Within PBE, Al3SbAs2 (Cmc21) is found to have a formation energy of -0.36 eV per atom. Within PET-MAD-S 1.6 (machine-learned potential), CuZnSn (Fmmm) is found to have a formation energy of 0.07 eV per atom. Within SevenNet-l3i5+D3(BJ) (machine-learned potential), a 2D form of H4SnN2F2 (C2/m) (1 layer) is found to have a formation energy of -1.00 eV per atom. SiGeC14 (Imm2) was studied in PBEsol (remark: doubtful: it includes the strain energy of another functional's geometry), where its formation energy equals 0.55 eV per atom. Within PBEsol, AlGa3PAs2Sb (Cm) is found to have a formation energy of -0.29 eV per atom. Within PBEsol, Ir4NiPd3Ge3Si5 (Pm) is found to have a formation energy of -0.59 eV per atom. Within PBE, AuGaPAs (R3m) is found to have a formation energy of -0.07 eV per atom. Within PBE, LaNi2SnSi (I4mm) is found to have a formation energy of -0.63 eV per atom. CrTiHfN3 (I4mm) was studied in PET-OMat-S (machine-learned potential), where its formation energy equals -1.34 eV per atom. Within PBEsol, PtPdSi (P-62m) is found to have a formation energy of -0.77 eV per atom. Within MACE-MPA-0+D3(BJ) (machine-learned potential), Bi4SSeTe4 (C2/m) is found to have a formation energy of -0.34 eV per atom. TiSnS3Se (Pm) was studied in SevenNet-l3i5 (machine-learned potential) (remark: doubtful: it includes the strain energy of another functional's geometry), where its formation energy equals -0.77 eV per atom. Within MACE-MPA-0+D3(BJ) (machine-learned potential), Ba3Zr2TiO9 (P-3m1) is found to have a formation energy of -3.41 eV per atom. Within PBE, Zr2VCoH6 (Amm2) is found to have a formation energy of -0.33 eV per atom. Within LDA, Al4AsSb3 (Amm2) is found to have a formation energy of -0.25 eV per atom. CdHgS2 (P3m1) was studied in PET-MAD-S 1.6 (machine-learned potential), where its formation energy equals -0.53 eV per atom. ZrSeTe (P3m1) was studied in optB86b-vdW (remark: doubtful: it includes the strain energy of another functional's geometry), where its formation energy equals -1.13 eV per atom. Within PBEsol, AlB3Sb4 (P-43m) is found to have a formation energy of 0.43 eV per atom. Within PBE, a 2D form of MoReS4 (Cm) (1 layer) (remark: doubtful: it includes the strain energy of another functional's geometry) is found to have a formation energy of -0.61 eV per atom. VNbO4 (I41md) was studied in PBE (remark: doubtful: it includes the strain energy of another functional's geometry), where its formation energy equals -2.47 eV per atom. Mg3CdO4 (Pm-3m) was studied in r²SCAN+D4 (remark: doubtful: it includes the strain energy of another functional's geometry), where its formation energy equals -2.49 eV per atom. W2Mo2SeSTe6 (Cm) was studied in rev-vdW-DF2, where its formation energy equals -0.28 eV per atom. Within PBEsol+D3(BJ), Ag2GeS3 (Cmc21) (remark: doubtful: it includes the strain energy of another functional's geometry) is found to have a formation energy of -0.26 eV per atom. Experiment gives Ag2GeS3 (Cmc21) a formation enthalpy of -198 kJ/mol (298 K, EMF). Within PBEsol, LiMgPdSn-type VFeCoSi (remark: doubtful: it includes the strain energy of another functional's geometry) is found to have a formation energy of -0.52 eV per atom. Hf2TiS6 (C2/m) was studied in PBE+D3(BJ), where its formation energy equals -1.59 eV per atom. Ca4GeN4 (P21/c) was studied in PBEsol, where its formation energy equals -0.93 eV per atom. MnCoPd2 (Pmmm) was studied in MACE-MPA-0 (machine-learned potential), where its formation energy equals -0.07 eV per atom. HfTa2TiO8 (Cmm2) was studied in r2SCAN (remark: doubtful: it includes the strain energy of another functional's geometry), where its formation energy equals -3.25 eV per atom. TaMo2N3 (R32) was studied in r2SCAN, where its formation energy equals -0.75 eV per atom. Within MS2, LiGaS2 (I-42d) (remark: doubtful: it includes the strain energy of another functional's geometry) is found to have a formation energy of -1.12 eV per atom. Within PBE+D3, AlIn2GaAs4 (P-42m) is found to have a formation energy of -0.31 eV per atom. Within LDA, Sc8InGaAl2N12 (P-1) (remark: doubtful: it includes the strain energy of another functional's geometry) is found to have a formation energy of -1.78 eV per atom.